Simulation summary

compound & symmetry & functional & computed bandgap energy [eV] \\
\hline
C$_{36}$H$_{30}$Br$_{2}$MnO$_{2}$P$_{2}$ & No. 1 & HSE06 & 4.18 \\
columbite-type nickel metavanadate & No. 60 & HSE06 & 3.07 \\
FrCr$_{3}$Se$_{3}$ & No. 176 & r2SCAN & 0.88 \\
FeHBr$_{4}$ & No. 9 & r2SCAN+U+rVV10 & 1.99 \\
Ba$_{2}$IF$_{3}$ & No. 164 & HSE06 & 5.89 \\
TlCrBr$_{4}$ & No. 15 & HSE06 & 2.25 \\
Y$_{4}$NiSe$_{3}$ & No. 65 & HSE06 & 0.00 \\
GdTa$_{3}$O$_{9}$ & No. 12 & HSE06 & 4.02 \\
FrBa$_{2}$Cr$_{2}$F$_{11}$ & No. 139 & HSE06 & 5.88 \\
BaCo3(CO3)4 & R3 & HSE06 & 4.62 \\
Ba$_{2}$MgAu$_{3}$As$_{4}$ & No. 115 & r2SCAN & 0.00 \\
AgCu$_{3}$S$_{3}$ & No. 148 & HSE06 & 0.00 \\
K$_{2}$BeSnCl$_{6}$ & No. 146 & HSE06 & 5.01 \\
Hf5CN4 & I4/m & HSE06 & 0.00 \\
SnGeTeSe & No. 160 & HSE06 & 0.06 \\
Cu$_{3}$InTiTe$_{4}$ & No. 11 & HSE06 & 0.95 \\
Cs$_{2}$RbGa$_{9}$ & No. 119 & HSE06 & 0.53 \\
C14H15NO5 & P-1 & r2SCAN+rVV10 & 3.36 \\
Sc$_{3}$NpS$_{6}$ & No. 11 & HSE06 & 0.89 \\
KSrGeCl$_{5}$ & No. 15 & HSE06 & 4.89 \\
Ag$_{2}$SnTeSe$_{2}$ & No. 36 & HSE06 & 0.75 \\
LaY$_{2}$PuO$_{8}$ & No. 65 & HSE06 & 2.14 \\
YIrF7 & P21/c & HSE06 & 2.26 \\
CuMnSn2Te5 & Cmc21 & HSE06 & 0.00 \\